Calculated properties

At the PET-MAD-S 1.6 (machine-learned potential) level, AlInGa4P4As2 in Cm shows a polycrystalline shear modulus in the Voigt-Reuss-Hill approximation of 42.71 GPa, a Hill Young's modulus E_H of 106.8 GPa, a largest normal-mode wavenumber at the simulation cell's Brillouin-zone center of 400.0 cm-1 and an energy relative to the composition-weighted average of InGa2P2As and AlGa2P2As in their Imm2 forms of 3.622 meV/atom.

At the PBE level, a NiSi2(111) slab in Fm-3m (9.3 Å film) shows a work function Φ of 4.5 eV. In the lab, NiSi2 (Fm-3m) shows a work function of 5.03 eV.

According to r²SCAN, a PdSeS(010) slab in Pca21 (5.9 Å film) has a valence band maximum below the vacuum level of 5.5 eV.

At the PBE+D3(BJ) level, substitutional In on the W site (site 3 of 4) in W4S5Se3 in Pm (25% In) shows a calculated E_LUMO − E_HOMO of 0.000 eV.

At the MACE-MPA-0 (machine-learned potential) level, the (11-20) surface of InBP2 in P3m1 (5.4 Å film) shows a surface energy per unit area of 0.0 J m-2.

At the PBE level, a Cd2SnO4(010) slab in Pbam (14.9 Å film) shows a calculated lowest direct band-gap energy E_dir of 0.589 eV.

At the PBEsol level, an Al5PAs4(010) slab in Cm (8.0 Å film) shows a calculated lowest direct band-gap energy E_dir of 1.332 eV.

At the rev-vdW-DF2 level, SeS2 in C2 (remark: doubtful) shows an average electron effective mass of 0.35 m_e.

According to PBE, substitutional Si on the Ga site in FeCoGaAl in P4mm (1 in 8) has a DOS within ~0.4 eV of E_F of 0.714 states/eV per atom, a spin polarisation near the Fermi level of -27.69 % and a maximum atom-resolved spin moment of 0.483 Bohr magnetons.

According to LDA, an atomically thin sheet of As4S3Se3 in Cm (2 layers) has a hole effective mass (harmonic mean over directions) of 0.390 m_e.

According to PBEsol, a PdPb2(101) slab in I4/mcm (4.5 Å film) (remark: doubtful: it includes the strain energy of another functional's geometry) has a surface energy per unit area of 0.7 J m-2.

At the r²SCAN level, an InGaNAs(11-20) slab in R3m (7.4 Å film) shows a valence band maximum below the vacuum level of 4.8 eV.

According to revPBE, Ag in Fm-3m (remark: doubtful) has a DOS within ~0.2 eV of E_F of 0.254 states/eV per atom.

According to PBEsol, a neutral Ir-site vacancy in IrO2 in P42/mnm (24-atom cell, O-rich) has an E_f of 0.3 eV.

At the MACE-MPA-0 (machine-learned potential) level, a neutral S vacancy (next to 4 Hg) in Hg2Zn3S2Te3 in Cm (30-atom cell, from the pure elements) shows an E_f of 0.7 eV.

According to PET-OMat-S (machine-learned potential), substitutional Sb on the Te site in a sheet of TiSeTe (1 in 12) has a substitution energy of 1.0 eV.